Compound & Space group & Case & Functional & Remark & Migration barrier at -2% biaxial strain in the (001) plane in the most favourable orientation [eV] \\
\hline
C & Fd-3m & As migration by the vacancy mechanism, path: the lowest for long-range travel, on C's site, paired with a vacancy of C, charge -1 & DFT (r2SCAN) & depends on the cell's size; a rival form or path lies close; it may have changed its form; this method missed its lab check & 8.206 \\